- SiO2(101) (α-cristobalite, 4.9 single silanols/nm²), reaction O-H* + W(NtBu)2(NMe2)2 → O-W(NtBu)(NHtBu)(NMe2)2* (addition across a double bond), 1.63 nm² cell: HSE06-D3(BJ)//r2SCAN+rVV10 (remark: not checked against measurements) energy of adsorption of the unreacted species (exothermic taken as negative) -1.20 eV, ΔE_rxn (separated reactants → product) -1.49 eV, reaction energy from separated reactants to product at the most stable site found -1.66 eV